Computed values

gas-phase reaction Ru(chd)(CO)3 → Ru(chd)(CO)2 + CO, chd: 1,3-cyclohexadiene by ωB97M(2)//PBE0-D3(BJ) (remark: this method missed its lab check) → BDE at 298 K 172.9 kJ mol⁻¹
a single Mo adatom on Pd(111) by GGA-PBEsol (remark: the same calculation in r2SCAN+rVV10 missed its lab check on metal adatoms; functionals disagree on its spin) → adsorption energy relative to the free atom (negative = bound) -4.704 eV
SiGe (F-43m) at a substitutional Al doping level of 2.2×10²⁰ cm⁻³ (Ge-site dopant fraction x = 0.926%), ordered alloy, periodically repeated neutral dopants, lattice constants fixed at the undoped r2SCAN values, no SOC by r²SCAN (remark: not checked against measurements) → ΔE_V on doping (host-core aligned) 0.036 eV, spectral weight P_Km(k) of the valence band edge state 98 %, percentage contribution of aluminum to the valence band maximum (VBM) 0.8 %, CBM energy of the doped crystal relative to the pristine CBM, after alignment at the host cores 0.015 eV, spectral weight retained by the conduction band edge 99 %, Al character of the CBM 0.2 %
amorphous InGaO_x (In/Ga = 1/5), Ga atom (bonded to 5 O; to 4 O without the defect; 2.56 Å from the defect) at an O vacancy holding one H (charge -1; as H on metal; the missing O was bonded to 3 Ga; nearest metals Ga at 1.9 Å, Ga at 2.0 Å, Ga at 2.6 Å, Ga at 3.2 Å and Ga at 3.4 Å) by r²SCAN (remark: not checked against measurements; a learned potential made the glass; metals trap two of the electrons, and in HSE06 such forms are almost never as stable as charge +1; without the cell's charged background, about 0.2 eV higher per unit of positive charge; with the core hole its sign may differ) → initial-state Ga 1s core-level binding energy shift relative to the Ga average in the defect-free film -0.59 eV, initial-state Ga 1s core-level shift (CLS) from the same atom's binding energy in the pristine structure -0.33 eV
isolated system of one neutral rubidium atom and one neutral lead atom, lowest state found, head-on (180° c.m. scattering), c.m. energies by scalar-relativistic PBE0 (remark: not checked against measurements) → r_min(E = 300 eV) 0.983 Å, r_min(E = 1000 eV) 0.729 Å, r_min(E = 3000 eV) 0.528 Å
rock-salt VN in Fm-3m, cubic by r2SCAN+rVV10//rev-vdW-DF2 (remark: has imaginary modes; only collinear orders in a small cell were searched) → net magnetic moment per f.u. 0.48 μB, maximum local magnetic moment 0.45 μB
Al(CH3)2Cl on Ni(111) by rev-vdW-DF2 (remark: a bond is so stretched that an adsorbate may be little more than its pieces; a pose with a barely broken bond is lower; some starts fell apart, so it may be short-lived) → d(Al_ads–Ni_surf), shortest 2.33 Å, d(C_ads–Ni_surf), shortest 2.14 Å, d(Cl_ads–Ni_surf), shortest 2.29 Å, maximum Al-C bond length within the adsorbate 2.13 Å
amorphous phase of In-Ga-Zn-O with 5:1:3 cation stoichiometry, O atom (bonded to 1 In and 3 Zn; 3.77 Å from the defect) at an O vacancy holding one H (charge -1; as H on metal; the missing O was bonded to 2 In, 1 Ga and 1 Zn; nearest metals Ga at 2.0 Å, In at 2.2 Å, In at 2.2 Å, Zn at 2.3 Å and In at 3.4 Å) by HSE06 on r2SCAN geometries (remark: such values missed their lab check; a learned potential made the glass; it may ionize in a larger cell; metals trap two of the electrons, and in HSE06 such forms are almost never as stable as charge +1) → ¹⁷O quadrupolar coupling constant C_Q 3.10 MHz
PtAl2 in Fm-3m, neutral Al vacancy, removed Al referred to the pure element by PBEsol on rescaled r2SCAN geometries (remark: not checked against measurements) → formation energy E_f 2.45 eV
amorphous phase of In-Ga-Zn-O with 2:3:1 cation stoichiometry, Ga atom (bonded to 4 O at 1.80 to 1.89 Å), pristine structure from quench run 2 by r2SCAN with semicore states (remark: such values missed their lab check; a learned potential made the glass) → gallium-71 quadrupolar coupling C_Q -16.7 MHz
amorphous SiO2 with 4.1 OH per nm², reaction O-H* + SiMe3(NEt2) → O-SiMe3* + HNEt2 (first ligand exchange), 1.45 nm² cell by HSE06-D3(BJ)//r2SCAN+rVV10 (remark: not checked against measurements; one patch of a glass that a learned potential made; the reference surface relaxed to a lower form) → E_ads of the unreacted molecule (negative = bound) -1.10 eV, net reaction energy including product desorption, from separated reactants to separated products -1.03 eV, energy of reaction from isolated reactants to isolated products, at the best site identified -1.13 eV, reaction energy to the adsorbed product state, referenced to the separated reactants, before desorption -1.67 eV, product desorption energy 0.64 eV
the gas-phase dissociation AlMe(NEt2) → Al(NEt2) + CH3 by PBE0-D3(BJ)//ωB97X-D3(BJ) (remark: not checked against measurements) → bond strength (BDE, 0 K) 1.74 eV
InGaZnO4 in a low-density amorphous state at 5.24 g/cm³, O atom (of a hydroxyl; neighbours Zn at 2.08 Å (which has 4 O), In at 2.21 Å (6 O), In at 2.47 Å (6 O); H at 0.976 Å; 0.98 Å from the defect) at an O vacancy holding two H (charge +2; as one H on metal and a hydroxyl; the missing O was bonded to 1 In, 1 Ga and 1 Zn; nearest metals Ga at 1.6 Å, Zn at 2.0 Å, Zn at 3.0 Å, In at 3.0 Å and In at 3.6 Å) by r²SCAN (remark: not checked against measurements; a learned potential made the glass; without the cell's charged background, about 0.2 eV higher per unit of positive charge; with the core hole its sign may differ) → initial-state O 1s core-level binding energy shift relative to the O average in the defect-free film 1.27 eV, initial-state O 1s core-level shift (CLS) from the same atom's binding energy in the pristine structure 1.53 eV
the product complex of the gas-phase protolysis Ru(EtCp)(dmpd) + HCl → Ru(EtCp)Cl + Hdmpd, singlet; Hdmpd: 2,4-dimethyl-1,3-pentadiene, dmpd: 2,4-dimethylpentadienyl by r2SCAN-D4//ωB97X-D3(BJ) (remark: not checked against measurements) → H − H(separated reactants) at 298 K -69.7 kJ mol⁻¹
reaction CH2CCHC* + O* → CHCCHC* + OH* on the Ru(0001) surface by rev-vdW-DF2 → breaking C-H bond distance at the TS 1.47 Å, transition-state H–O distance for the bond being formed 1.30 Å, absolute value of the transition-state imaginary frequency, frozen slab 1581 cm⁻¹, Bader charge on the adsorbate in the transition state (net) -1.56 e, zero-point energy correction to the forward activation energy -0.16 eV
β-Si3N4, C-for-Si substitution paired with a C-for-Si substitution (CSi–CSi), charge +1, spin 1/2, about Cs symmetry, nucleus: N with 3 Si at 1.73 to 1.74 Å, 2.79 Å from the atom with the most spin, mean of 2 alike by r2SCAN on HSE06 geometries (remark: in a test radical the isotropic part was over 25% off the all-electron value) → ¹⁴N isotropic hyperfine coupling constant 5.56 MHz, ¹⁴N dipolar HFCC A_dip (A∥ = A_iso + 2A_dip) 3.09 MHz